Calculated properties

Calculations on the (310) surface of Bi2SiO5 (Cmc21) with band alignment (HSE06, as a correction to r2SCAN) (remark: about 0.6 eV less on a face of like energy) yield a limiting energy barrier from InP at the lowest-energy facet with the HSE06 hybrid functional of 0.95 eV.